Computed values

CCSD(T)//ωB97X-D3(BJ) predicts that the gas-phase dissociative ionization e⁻ + PhCF3 → C7H4F3 (SMILES FC(F)(F)c1[c]cccc1) + H⁺ + 2 e⁻ (parent molecule: trifluoromethylbenzene) has a thermochemical threshold at 0 K of 18.46 eV. ωB97M-V//ωB97X-D3(BJ) gives the gas-phase dissociative ionization e⁻ + SbCl3(OMe2) → SbCl3 + Me2O⁺ + 2 e⁻ (remark: not checked against measurements) a thermochemical threshold at 0 K of 10.14 eV. r2SCAN-D4//ωB97X-D3(BJ) gives the gas-phase ion-pair formation e⁻ + Ru(CO)(tBu-dad) → Ru(tBu-dad)⁻ + CO⁺ + e⁻ (tBu-dad: 1,4-di-tert-butyl-1,4-diazabutadiene) (remark: not checked against measurements; a ground state's spin is unsure) a thermochemical threshold at 0 K of 15.98 eV. CCSD(T)//ωB97X-D3(BJ) gives the gas-phase ion-pair formation e⁻ + SiCl2(NMe2) → SiCl2⁻ + NMe2⁺ (rearranged) + e⁻ (remark: not checked against measurements) a thermochemical threshold at 0 K of 6.86 eV. CCSD(T)//ωB97X-D3(BJ) predicts that the gas-phase ion-pair formation e⁻ + SiPhF2 → SiPhF⁺ + F⁻ + e⁻ (remark: not checked against measurements) has a thermochemical threshold at 0 K of 10.13 eV. CCSD(T)//ωB97X-D3(BJ) predicts that the gas-phase dissociative ionization e⁻ + WOF4(AsH3) → WOF3(AsH3) + F⁺ + 2 e⁻ (remark: not checked against measurements; some of this molecule's thresholds have a large triples correction) has a thermochemical threshold at 0 K of 22.45 eV. r2SCAN-D4//ωB97X-D3(BJ) predicts that the gas-phase ion-pair formation e⁻ + RhCp(vtms)(CO) → Rh(vtms)(CO)⁺ (rearranged) + Cp⁻ + e⁻ (vtms: vinyltrimethylsilane) (remark: not checked against measurements) has a thermochemical threshold at 0 K of 8.19 eV. CCSD(T)//ωB97X-D3(BJ) predicts that the gas-phase dissociative ionization e⁻ + TaCl4(OMe) → TaCl3(OMe) + Cl⁺ + 2 e⁻ (remark: not checked against measurements) has a thermochemical threshold at 0 K of 16.82 eV. ωB97M-V//ωB97X-D3(BJ) gives the dissociative attachment process e + PH2(NiPr2) → H + PH(NiPr2)⁻ in the gas phase (remark: not checked against measurements) a thermochemical threshold at 0 K of 2.39 eV. CCSD(T)//ωB97X-D3(BJ) predicts that the dissociation of an isolated Ti(GeH3)Cl3 molecule into Ti(GeH3)Cl2 and Cl⁻ upon capture of a free electron (remark: not checked against measurements; some of this molecule's thresholds have a large triples correction) has a thermochemical threshold at 0 K of 0.87 eV. CCSD(T)//ωB97X-D3(BJ) predicts that the gas-phase dissociative electron attachment e⁻ + InCl(OtBu) → InCl + OtBu⁻ (remark: not checked against measurements) has a thermochemical threshold at 0 K of -0.68 eV. ωB97M-V//ωB97X-D3(BJ) predicts that the gas-phase dissociative ionization e⁻ + AlMe2(hmds) → AlMe(hmds) + CH3⁺ + 2 e⁻ (hmds: bis(trimethylsilyl)amido) (remark: not checked against measurements) has a thermochemical threshold at 0 K of 13.45 eV. r2SCAN-D4//ωB97X-D3(BJ) gives the gas-phase dissociative ionization e⁻ + NbCl5(OMe2) → NbCl5⁺ + Me2O + 2 e⁻ (remark: not checked against measurements) a thermochemical threshold at 0 K of 10.72 eV. r2SCAN-D4//ωB97X-D3(BJ) gives the gas-phase dissociative electron attachment e⁻ + Ge(OH)(iPr-amd) → Ge(OH) + iPr-amd⁻ (iPr-amd: N,N'-diisopropylacetamidinato) (remark: not checked against measurements) a thermochemical threshold at 0 K of 1.81 eV. ωB97M-V//ωB97X-D3(BJ) predicts that the gas-phase dissociative electron attachment e⁻ + LaCl2(OEt) → LaCl2⁻ + OEt (remark: not checked against measurements; a structure keeps a stray imaginary mode) has a thermochemical threshold at 0 K of 3.74 eV. ωB97M-V//ωB97X-D3(BJ) gives the gas-phase ion-pair formation e⁻ + Sb(NMe2)3 → Sb(NMe2)2⁻ + NMe2⁺ (rearranged) + e⁻ (remark: not checked against measurements) a thermochemical threshold at 0 K of 6.96 eV. ωB97M-V//ωB97X-D3(BJ) gives the gas-phase dissociative electron attachment e⁻ + La(NH2)(NEtMe)2 → La(NEtMe)2 + NH2⁻ (remark: not checked against measurements) a thermochemical threshold at 0 K of 3.45 eV. r2SCAN-D4//ωB97X-D3(BJ) predicts that the gas-phase dissociative electron attachment e⁻ + Mg(OH)(hfac) → Mg(hfac) + OH⁻ (hfac: hexafluoroacetylacetonato) (remark: not checked against measurements) has a thermochemical threshold at 0 K of 3.03 eV. CCSD(T)//ωB97X-D3(BJ) gives the gas-phase dissociative ionization e⁻ + Zr(iPr)Cl3 → ZrCl3⁺ + iPr + 2 e⁻ (remark: not checked against measurements) a thermochemical threshold at 0 K of 10.63 eV. CCSD(T)//ωB97X-D3(BJ) gives the gas-phase dissociative ionization e⁻ + TiF4(AsH3) → TiF3(AsH3)⁺ + F + 2 e⁻ (remark: not checked against measurements; some of this molecule's thresholds have a large triples correction) a thermochemical threshold at 0 K of 12.92 eV. r2SCAN-D4//ωB97X-D3(BJ) gives the gas-phase dissociative ionization e⁻ + RuH(hfac)(CO)2 → RuH(hfac)(CO)⁺ + CO + 2 e⁻ (hfac: hexafluoroacetylacetonato) (remark: not checked against measurements) a thermochemical threshold at 0 K of 11.11 eV. CCSD(T)//ωB97X-D3(BJ) predicts that the gas-phase dissociative electron attachment e⁻ + BMe2(OCH2CF3) → BMe2⁻ + OCH2CF3 (remark: not checked against measurements) has a thermochemical threshold at 0 K of 5.82 eV. B2GP-PLYP-D3(BJ)//ωB97X-D3(BJ) predicts that the gas-phase dissociative ionization e⁻ + Bi(NMe2)2 → Bi(NMe2) + NMe2⁺ (rearranged) + 2 e⁻ (remark: not checked against measurements; a ground state's spin is unsure) has a thermochemical threshold at 0 K of 7.20 eV. CCSD(T)//ωB97X-D3(BJ) gives the gas-phase dissociative electron attachment e⁻ + GeCl2(NHMe2) → GeCl(NHMe2) + Cl⁻ (remark: not checked against measurements) a thermochemical threshold at 0 K of 0.64 eV.